r2SCAN+rVV10 predicts that non-crystalline Si0.65Mg0.23B0.12O1.2N0.34 (remark: a learned potential made the glass) has a mean bond distance of 1.750 Å and a formation energy of -2.438 eV/atom.
r2SCAN+rVV10 gives non-crystalline SiO2-SrO-B2O3 (molar ratio 64.1:25.4:10.5) (remark: a learned potential made the glass) a mean bond distance of 1.929 Å and a formation energy of -2.986 eV/atom.
r2SCAN+rVV10 gives amorphous Si59Mg33B8 oxide (remark: a learned potential made the glass) a mean bond distance of 1.764 Å and a formation energy of -2.926 eV/atom.